Simulation summary

a-InGaZnO4 with OH coverage of 6.9 nm⁻², O atom (in C5H8InO3; bonded to H and In; accepting an H bond from O) of the adsorbed product of the step O-In(acac)2* + H2O → O-In(OH)(acac)* + Hacac (earlier: In(acac)3 binds at O-H and loses acac as Hacac), surface coverage 0.86 nm⁻²; PBEsol ΔSCF on r2SCAN+rVV10 geometries (remark: not checked against measurements; one small patch, and a learned potential made the glass; the surface is metastable, as it has a lower form; the product may have lower forms); O 1s BE shift from O with 2 bonded H neighbors in H2O vapor: -3.96 eV